First-principles data

## solid Cr(C12H13)2 (C12H13 has SMILES Cc1cc2c(C)ccc(C)[c-]2c1), molecular crystal, space group P21/c, 6 formula units per primitive cell
rev-vdW-DF2 results
mean Cr-C bond length: 2.158 Å
shortest intermolecular C-H contact: 2.60 Å
shortest intermolecular H-H contact: 2.29 Å
shortest intermolecular C-C contact: 3.48 Å